DFT results

compound & symmetry & system & theory & result \\
\hline
Co4CuIn & F-43m & - & r2SCAN & magnetization M 1.19 μ_B/atom \\
RuFe2ZnC & P4/mmm & +1.2% uniaxial strain along [001] & mBEEF & DOS within ~0.2 eV of E_F 0.599 states/eV per atom; DOS spin polarization near E_F -55.48 %; maximum site-projected spin moment 2.317 Bohr magnetons; elastic strain energy 1.893 meV/atom; uniaxial normal stress (compression negative) 4.540 GPa \\